| Crystal | Case | Method | Result |
|---|---|---|---|
| an isolated pair of neutral Mn and Pd atoms | lowest electronic state found, spin-unrestricted | scalar-relativistic r2SCAN | mean-square total spin ⟨S²⟩ at a distance of 1.2 Å 0.76; mean-square total spin ⟨S²⟩ at a distance of 1.3 Å 0.76; mean-square total spin ⟨S²⟩ at a distance of 1.4 Å 8.78; mean-square total spin ⟨S²⟩ at a distance of 1.5 Å 8.79; mean-square total spin ⟨S²⟩ at a distance of 1.6 Å 8.81; mean-square total spin ⟨S²⟩ at a distance of 1.8 Å 8.84 |
| an isolated pair of neutral N and Co atoms | lowest electronic state found, spin-unrestricted | scalar-relativistic r2SCAN | mean-square total spin ⟨S²⟩ at a distance of 0.9 Å 2.00; mean-square total spin ⟨S²⟩ at a distance of 1 Å 2.00; mean-square total spin ⟨S²⟩ at a distance of 1.1 Å 2.00; mean-square total spin ⟨S²⟩ at a distance of 1.2 Å 2.00; mean-square total spin ⟨S²⟩ at a distance of 1.3 Å 2.01; mean-square total spin ⟨S²⟩ at a distance of 1.4 Å 6.01 |
| isolated neutral Be–Si diatomic system | lowest electronic state found, unrestricted calculation | scalar-relativistic r2SCAN | mean-square total spin ⟨S²⟩ at a distance of 1.2 Å 2.01; mean-square total spin ⟨S²⟩ at a distance of 1.3 Å 2.01; mean-square total spin ⟨S²⟩ at a distance of 1.4 Å 2.01; mean-square total spin ⟨S²⟩ at a distance of 1.5 Å 2.24; mean-square total spin ⟨S²⟩ at a distance of 1.6 Å 2.23; mean-square total spin ⟨S²⟩ at a distance of 1.8 Å 2.22 |
| isolated neutral Ga–Re diatomic system | lowest electronic state found, unrestricted calculation | scalar-relativistic r2SCAN | mean-square total spin ⟨S²⟩ at a distance of 1.4 Å 6.04; mean-square total spin ⟨S²⟩ at a distance of 1.5 Å 6.04; mean-square total spin ⟨S²⟩ at a distance of 1.6 Å 6.05; mean-square total spin ⟨S²⟩ at a distance of 1.8 Å 6.08; mean-square total spin ⟨S²⟩ at a distance of 2 Å 6.15; mean-square total spin ⟨S²⟩ at a distance of 2.2 Å 6.29 |
| an isolated pair of neutral Ba and Au atoms | lowest electronic state found, spin-unrestricted | scalar-relativistic r2SCAN | mean-square total spin ⟨S²⟩ at a distance of 1.5 Å 0.76; mean-square total spin ⟨S²⟩ at a distance of 1.6 Å 0.76; mean-square total spin ⟨S²⟩ at a distance of 1.8 Å 0.76; mean-square total spin ⟨S²⟩ at a distance of 2 Å 0.75; mean-square total spin ⟨S²⟩ at a distance of 2.2 Å 0.75; mean-square total spin ⟨S²⟩ at a distance of 2.4 Å 0.75 |
| isolated neutral Be–Ar diatomic system | lowest electronic state found, unrestricted calculation | scalar-relativistic r2SCAN | mean-square total spin ⟨S²⟩ at a distance of 0.3 Å 2.00; mean-square total spin ⟨S²⟩ at a distance of 0.35 Å 2.00; mean-square total spin ⟨S²⟩ at a distance of 0.4 Å 2.00; mean-square total spin ⟨S²⟩ at a distance of 0.45 Å 2.00; mean-square total spin ⟨S²⟩ at a distance of 0.5 Å 2.00; mean-square total spin ⟨S²⟩ at a distance of 0.6 Å 2.01 |
| isolated neutral K–Cd diatomic system | lowest electronic state found, unrestricted calculation | scalar-relativistic r2SCAN | mean-square total spin ⟨S²⟩ at a distance of 0.25 Å 0.76; mean-square total spin ⟨S²⟩ at a distance of 0.3 Å 0.76; mean-square total spin ⟨S²⟩ at a distance of 0.35 Å 0.75; mean-square total spin ⟨S²⟩ at a distance of 0.4 Å 0.75; mean-square total spin ⟨S²⟩ at a distance of 0.45 Å 0.75; mean-square total spin ⟨S²⟩ at a distance of 0.5 Å 3.76 |
| an isolated pair of neutral Kr and Cd atoms | lowest electronic state found, spin-unrestricted | scalar-relativistic r2SCAN | mean-square total spin ⟨S²⟩ at a distance of 1.3 Å 0.00; mean-square total spin ⟨S²⟩ at a distance of 1.4 Å 0.00; mean-square total spin ⟨S²⟩ at a distance of 1.5 Å 0.00; mean-square total spin ⟨S²⟩ at a distance of 1.6 Å 0.00; mean-square total spin ⟨S²⟩ at a distance of 1.8 Å 0.00; mean-square total spin ⟨S²⟩ at a distance of 2 Å 0.00 |